First-principles data

Crystal	Case	Method	Remark	Ni 4s character of the vertically ionized orbital [%]	Ni 3d character of the vertically ionized orbital [%]	Share of the vertical-ionization hole orbital not accounted for by the isolated atoms' occupied shells [%]	rms radius of the hole orbital for vertical ionization [Å]
gaseous Ni(NH3)	name: amminenickel	ωB97M-V//ωB97X-D3(BJ)	a ground state's spin is unsure; spin-contaminated	84	5	5	2.0